Computed values

In experiments on unstrained SiC (3C, F-43m), the hole mass is 0.45 m_e. 3C-SiC (uniaxially strained by +2.4% along [110]) was studied in rSCAN, where its reciprocal of the direction-averaged inverse hole effective mass equals 0.478 mₑ, its E_strain equals 8.673 meV atom⁻¹ and its applied uniaxial stress (σ > 0 for tension) equals 11.12 GPa.
Experimentally, unstrained InP (F-43m) has a hole mass of 0.56 m_e (300 K). InP (ε_biax = +1.5% in the (001) plane, all other strains zero) was studied in RPBE (remark: doubtful: the gap is so narrow that the bands may be inverted), where its reciprocal of the direction-averaged inverse hole effective mass equals 0.054 mₑ.
Experimentally, CdTe (F-43m) at ambient pressure has a hole mass of 0.63 m_e. CdTe (at 1.5 GPa) was studied in DFT-r2SCAN, where its reciprocal of the direction-averaged inverse hole effective mass equals 0.211 mₑ.
Within DFT (LDA), ordered CaTe0.5S0.5 in P4/mmm, #123 is found to have a reciprocal of the direction-averaged inverse hole effective mass of 0.321 mₑ.
CaO (uniaxially strained by +0.8% along [111]) was studied in GLLB-SC, where its reciprocal of the direction-averaged inverse hole effective mass equals 0.990 mₑ.
rock-salt CaTe in Fm-3m was studied in rev-vdW-DF2, where its reciprocal of the direction-averaged inverse hole effective mass equals 0.317 mₑ.
Within LDA (VWN), NaCl-type SrTe (under biaxial strain of -0.8% in the (001) plane) is found to have a reciprocal of the direction-averaged inverse hole effective mass of 0.319 mₑ.
alpha-CaF2 (under biaxial strain of -1% in the (001) plane) was studied in DFT-PBEsol, where its reciprocal of the direction-averaged inverse hole effective mass equals 1.870 mₑ, its E_strain equals 2.141 meV atom⁻¹ and its ⟨σ∥⟩ (tension positive) equals -1.915 GPa.
Within DFT-r2SCAN, cubic Rb2Se (remark: doubtful) is found to have a reciprocal of the direction-averaged inverse hole effective mass of 2.655 mₑ.
Within DFT-r2SCAN, dolomite CaMgC2O6 in R-3 (-3% biaxial strain in the (0001) plane, other dimensions held) (remark: doubtful) is found to have a reciprocal of the direction-averaged inverse hole effective mass of 3.646 mₑ.
BeZn2S3 in P3m1, #156 was studied in GLLB-SC, where its reciprocal of the direction-averaged inverse hole effective mass equals 0.478 mₑ.
Within PW91, perovskite KMgF3 in Pm-3m, #221 (at 6 GPa) (remark: doubtful) is found to have a reciprocal of the direction-averaged inverse hole effective mass of 2.356 mₑ.
antifluorite Li2Se was studied in DFT-PBEsol, where its reciprocal of the direction-averaged inverse hole effective mass equals 0.558 mₑ, its Hill-averaged shear modulus GH equals 26.89 GPa, its VRH Young's modulus equals 64.29 GPa, its elastic modulus C11 equals 68.31 GPa and its elastic modulus C12 equals 18.63 GPa.
When unstrained ZnTe (zincblende, F-43m) is measured, the hole mass is 0.6 m_e. ZnTe (+3% strain along the [111] axis, no transverse cell relaxation) was studied in DFT-PBE, where its reciprocal of the direction-averaged inverse hole effective mass equals 0.189 mₑ.
ordered In0.5Al0.5Sb in P-4m2, #115 (with the lattice vectors of GaAlSb2) was studied in DFT-r2SCAN, where its reciprocal of the direction-averaged inverse hole effective mass equals 0.166 mₑ.
In the lab, unstrained GaP (F-43m) shows a shear modulus of 56.5 GPa, a Young's modulus of 140 GPa and a Poisson's ratio of 0.31 (single crystal). In the lab, unstrained GaP (cubic, F-43m) shows a hole mass of 0.6 m_e. Within DFT-PBEsol, zinc-blende GaP in F-43m (-0.5% biaxial strain in the (001) plane) is found to have a reciprocal of the direction-averaged inverse hole effective mass of 0.209 mₑ, a Hill-averaged shear modulus GH of 53.25 GPa, a VRH Young's modulus of 132.8 GPa, an E_strain of 0.502 meV atom⁻¹ and a Hill-averaged Poisson ratio of 0.247.